DFT results

## YBiO3 (R3c)
DD-RSH-CAM with spin-orbit coupling results
computed excess of the least direct gap over the band gap by DD-RSH-CAM: 0.13 eV

## ZnAlAsS (Pmm2)
DD-RSH-CAM with spin-orbit coupling results
computed excess of the least direct gap over the band gap by DD-RSH-CAM: 0.14 eV

## CaBeO2 (I-42d)
DD-RSH-CAM results
computed excess of the least direct gap over the band gap by DD-RSH-CAM: 0.00 eV

## Ag2MgSiS4 (I-42m)
DD-RSH-CAM with spin-orbit coupling results
computed excess of the least direct gap over the band gap by DD-RSH-CAM: 0.11 eV

## Ba5Ta4O15 (P-3m1)
DD-RSH-CAM with spin-orbit coupling results
computed excess of the least direct gap over the band gap by DD-RSH-CAM: 0.01 eV

## GaSI (Pca2_1)
DD-RSH-CAM with spin-orbit coupling results
computed excess of the least direct gap over the band gap by DD-RSH-CAM: 0.00 eV

## La3InTe6 (P-1)
DD-RSH-CAM with spin-orbit coupling results
computed excess of the least direct gap over the band gap by DD-RSH-CAM: 0.00 eV

## Ra4OF6 (P42/nmc)
DD-RSH-CAM with spin-orbit coupling results
computed excess of the least direct gap over the band gap by DD-RSH-CAM: 0.00 eV